Simulation summary

Q: What does rev-vdW-DF2 give for the reaction (Cp)* → cyclo[CCHCHCHCH]* + H* on Ir(111) precovered with 3.9 N per nm² (1.03 nm² cell) (remark: this method missed its lab check on clean surfaces' barriers)?
A: The transition-state energy relative to the adsorbed reactant is 1.19 eV, the activation energy of the reverse reaction from the separately adsorbed products is 0.56 eV and the change in apparent activation energy relative to the clean surface, both measured from the gas phase is 0.47 eV.

Q: What does RPBE//rev-vdW-DF2 give for the reaction Rh(C2H4)2* → Rh(C2H4)* + C2H4* on Rh(100)?
A: The transition-state energy relative to the adsorbed reactant is 0.17 eV.

Q: What does RPBE//rev-vdW-DF2 give for the formation of CH₃O* and H* from CH₃OH* on the Ru(0001) slab with Cp preadsorbed at a surface density of 1.9 nm⁻² (1.59 nm² cell) (remark: the reactant is unbound in this method, so this means little)?
A: The transition-state energy relative to the adsorbed reactant is 0.51 eV.